Computed values

Hg2Zn3S3Se2 [R3m] / PET-MAD-S 1.6 (machine-learned potential) / bulk modulus: 60 GPa
Ga4Al3As7 [Cm], Cm order with 52% unlike pairs / MACE-MPA-0 (machine-learned potential) / energy of formation: -0.41 eV per atom